DFT results

a free-standing (110) film of 6 cation layers cut from rutile (P42/mnm) TiO2, 2×1 cell, bare, doped with 1 Zn for Ti and 1 O vacancy per 38 Å² cell, dopants in the outermost cation layer; PBEsol on r2SCAN+rVV10 geometries (remark: not checked against measurements); solution energy (taking up wurtzite ZnO and giving off rutile TiO2) 1.238 eV per Zn; dopant-induced shift in the vacuum-level step ΔE_vac (dopant side minus far side) -0.34 eV
aqueous oxidation of the Si-Ge bond of Si(OH)-Ge at a corner of a ten-atom cage cut from silicon and capped with H, as on a (111) face, with Si elsewhere (a cluster model of SiGe) by HO2⁻, stepwise oxidation mechanism, 3 additional explicit waters, etchant concentration 1 mol/L; ωB97M-V/C-PCM//B3LYP-D4 (remark: this method missed its lab check; ωB97M-V's barriers for Ge and SiGe are far above those from measured etch rates); overall free-energy barrier ΔG‡ (25 °C, largest climb from the reactants or any earlier minimum) 41.0 kJ mol⁻¹; log10 of the reaction rate per bond in 1/s from the Eyring equation at 25 °C with 1 M etchant 5.6
(V_O + 2H) defect near the interface of Si4O5N2 with the Si(001) substrate, z = 4.7 Å into amorphous Si4O5N2, with z = 0 at interface 1; r2SCAN meta-GGA (remark: one site in one model; the defect moves or rebonds away from this site; its rebonding leaves an atom further out short of a bond; the passivant doesn't stay bonded at the defect; not checked against measurements); EB (positive = exothermic binding) from 2 atomic H, same charge +2 on both sides of the reaction 3.65 eV; EB (positive = exothermic binding) from 2 atomic H, same charge +1 on both sides of the reaction 3.12 eV
reaction Al(iPr-amd)I2* → Al(iPr-amd)I* + I* on Al/Cu-terminated θ-CuAl2(101), iPr-amd: N,N'-diisopropylacetamidinate; RPBE//rev-vdW-DF2 (remark: the reactant is unbound in this method, so this means little; the top lies below the separated reactants or products); activation energy from the adsorbed reactant -0.10 eV
amorphous phase of In-Ga-Zn-O with 5:1:6 cation stoichiometry, O atom (bonded to 2 In and 2 Zn; 2.70 Å from the defect) at interstitial H (charge -1; as H on metal; nearest metals Zn at 1.7 Å, Zn at 1.9 Å, In at 2.3 Å, Zn at 2.5 Å and Zn at 3.1 Å); HSE06 on r2SCAN geometries (remark: such values missed their lab check; a learned potential made the glass; usually not the lowest form at this charge; includes a lasting rearrangement of the glass); ¹⁷O QCC (C_Q) 5.87 MHz
W diffusion in bulk Mo; RPBE (remark: the same calculation in r2SCAN missed its lab check); Qd, including any defect formation 4.21 eV
TiN/o-Hf0.5Zr0.5O2/TiN stack in short circuit ((001)-oriented Pca2_1 film, Ti-terminated (111) electrodes), 8 cation planes thick, ordered alloy, rock-salt TiN strained to fit the film, abrupt single-domain model, polarization counted from cubic fluorite, polarized from bottom to top, with one added O atom between cation planes 3 and 4 from the bottom, one per 79 Å², neutral cell, planes counted from the interface that the polarization points away from; r2SCAN+rVV10 (remark: not checked against measurements; the film became distorted at an interface); Bader charge averaged over the cations in cation plane 7 2.55 e; Bader charge averaged over the cations in cation plane 8 2.01 e
the aqueous cleavage of the Si-C bond of Si(OH)3-CH3 (a cluster model of a low-k organosilicate) by F⁻, 1 further explicit water, etchant at 1 mol/L, associative path; B3LYP-D4/C-PCM (remark: this method missed its lab check; B3LYP-D4 and ωB97M-V disagree, so the saddle may be misplaced; with so few waters the barrier may be far off); ΔG at 25 °C from the lower to the upper of the two points defining the ωB97M-V barrier 171.2 kJ mol⁻¹
wurtzite ZnO (space group P63mc), Li on Zn's site next to Li on Zn's site, charge -1, spin 1/2, about C1 symmetry, nucleus: Zn with 4 O at 1.95 to 1.98 Å, 1.98 Å from the atom with the most spin; r2SCAN on HSE06 geometries; eQV_zz/h (⁶⁷Zn) 9.38 MHz; local spin population from Voronoi analysis 0.013 electrons
α-alumina (space group No. 167), Te(O), spin magnetic moments of 1 and 0 μB in charge states +1 and 0, respectively; DD-r2SCAN (remark: such values missed their lab check); 0 K emission peak width (FWHM) for capture of a CBM electron by the +1 charge state 0.69 eV; free-to-bound emission linewidth at 0 K (hole capture in charge state 0) 0.63 eV
germanium (100) surface in the 2×1 reconstruction with one hydrogen atom at each end of every dimer, etch step (*Ge)GeI3 → *GeI + GeI2(g) (GeI2 leaving; once the site has reacted with 2 HI), in-plane cell area of 1.28 nm²; RPBE//r2SCAN+rVV10 (remark: r2SCAN+rVV10 missed its lab check on desorption; may include the relief of strain in an etched pit); reaction energy (products separated) -0.29 eV; desorption energy of the gas-phase product -0.20 eV
hydroxylated monoclinic ZrO2(-111), with 4.5 bridging OH per nm², reaction O-H* + AlEt3 → O-AlEt2* + C2H6 (first ligand exchange), 1.33 nm² cell; transition-state theory on r2SCAN+rVV10 (remark: this method missed its lab check on barriers); log10 surface reaction rate constant (s⁻¹, from the adsorbed state, 100 °C) 6.1; log10 surface reaction rate constant (s⁻¹, from the adsorbed state, 200 °C) 7.4; log10 surface reaction rate constant (s⁻¹, from the adsorbed state, 300 °C) 8.2; log10 surface reaction rate constant (s⁻¹, from the adsorbed state, 400 °C) 8.8
amorphous phase of In-Ga-Zn-O with 1:2:1 cation stoichiometry, O atom (bonded to 1 In, 1 Ga and 1 Zn; 3.14 Å from the defect) at interstitial H (charge -1; as a hydroxyl; nearest metals Ga at 2.4 Å, Ga at 2.5 Å, In at 3.1 Å, Ga at 3.3 Å and Ga at 3.3 Å); r2SCAN meta-GGA (remark: such values missed their lab check; a learned potential made the glass; metals trap two of the electrons, and in HSE06 such forms are almost never as stable as charge +1; includes a lasting rearrangement of the glass); ¹⁷O QCC (C_Q) 5.51 MHz; electric field gradient asymmetry parameter 0.34
OH-terminated α-cristobalite SiO2(101) with 4.9 single Si-OH groups per nm², band of the Si-O stretch of OH bonded to Si (3 modes per cell) at the reacting site after the step O-HfCl3* + N2H4 → O-HfCl2(NHNH2)* + HCl (earlier: HfCl4 binds at O-H and loses Cl as HCl), simulation cell of 1.6 nm²; r2SCAN+rVV10 (remark: not checked against measurements; the product may have lower forms); per-cell infrared absorption intensity for light polarized normal to the surface 98 km/mol
β-silicon nitride, B(Si)–Mg(Si), charge state -2, total spin 1/2, point group approx. Cs; HSE06 hybrid DFT; integrated spin density summed over all B sites -0.01 electrons; integrated spin density summed over all Mg sites 0.00 electrons; integrated spin density summed over all N sites 0.99 electrons; integrated spin density summed over all Si sites 0.02 electrons
monoclinic HfO2 (space group P21/c), Lu on Hf's site next to W on Hf's site, charge -1, spin 1, about C1 symmetry, nucleus: Hf with 7 O at 2.04 to 2.24 Å, 3.41 Å from the atom with the most spin; DD-PBE0 on HSE06 geometries (remark: hardly checked against measurements for such a metal; the isotropic part lacks core polarization); isotropic hyperfine coupling constant of ¹⁷⁷Hf 8.48 MHz; dipolar ¹⁷⁷Hf hyperfine coupling constant T (A∥ = a_iso + 2T) 0.27 MHz